First-principles data

With r2SCAN+rVV10, we obtain for non-crystalline zinc indium oxide (Zn0.68In0.32O1.16) (remark: a learned potential made the glass) a site-averaged In Born charge of 3.17 e, a site-averaged O Born charge of -2.11 e and a site-averaged Zn Born charge of 2.11 e.
With r2SCAN+rVV10, we obtain for amorphous Sn60Zn33Al7 oxide (remark: a learned potential made the glass) a site-averaged Al Born charge of 2.99 e, a site-averaged O Born charge of -2.06 e, a site-averaged Sn Born charge of 4.04 e and a site-averaged Zn Born charge of 2.21 e.